Computed values

Formula	Symmetry	Case	Method	Remark	Result
Cu	Fm-3m	Al-Cl complex formed by replacing two Cu atoms with one Al and one Cl, 108-site supercell, 2.94 Å apart, on lattice sites 2.53 Å apart, sharing no host neighbours	r²SCAN	this method missed its lab check on indium's pairs in Cu and Ag	binding energy (positive for attraction) -0.127 eV
amorphous HfO2 with 6.7 F/nm²	-	reaction Hf* + 4 F* + 3 Si(CH3)3(OCH3)(g) → Hf vacancy + HfF(OCH3)3(g) + 3 SiF(CH3)3(g) at a top Hf atom (originally bonded to 5 F and 1 O), A = 1.19 nm² per surface cell	HSE06-D3(BJ)//r2SCAN+rVV10	r2SCAN+rVV10 missed its lab check on which materials etch; one patch of a glass that a learned potential made; the surface is metastable, as it has a lower form	overall reaction energy per atom removed 3.64 eV